Computed values

the reaction Mo(CH2CHCH2)Cp(CO)2(g) + 7 H2(g) → Mo(s) + CH2CCH2(g) + 2 CO(g) + 5 CH4(g) was studied in CCSD(T) with measured sublimation enthalpies, where its enthalpy change of the reaction at 298 K equals -2.86 eV. Within PBE0-D3(BJ) on r2SCAN+rVV10 geometries, one Cl2 molecule in amorphous TiSi2O6 (at one cell's bottleneck, in a ring of 1 Ti, 5 Si and 6 O atoms, centred 1.86 Å from the nearest atom of the undisturbed glass, closest contact Cl to O 2.69 Å) (remark: not checked against measurements; a learned potential made the glass; for the intact gas, which may also react with the glass) is found to have an activation energy for permeation, from the gas phase to the top of the easiest path through the glass of 2.01 eV and an activation energy for diffusion, from the most stable site to the top of the easiest path through the glass of 2.38 eV. Within r2SCAN meta-GGA, Be migration by the interstitial mechanism in WN (Pm-3m) (remark: not checked against measurements) is found to have an Em (3D) of 6.11 eV and a solution energy at the highest saddle point, relative to bulk Be of 5.06 eV. Within r2SCAN meta-GGA, boundary diffusion of Al along the Σ5 (001) TGB in face-centered cubic Cu (remark: this method missed its lab check) is found to have an Al–V pair migration energy along [310] (Cu sites) of 0.37 eV.